Calculated properties

compound; space group; case; functional; remark; result
VNbO4; Cmm2; (010) surface, 10.0 Å film; GGA-PBEsol; -; specific surface energy 0.58 J/m^2
FePd2O6; -; neutral V_Fe defect in a sheet, 36 atoms per supercell; HSE; doubtful; VBM depth below vacuum 8.16 eV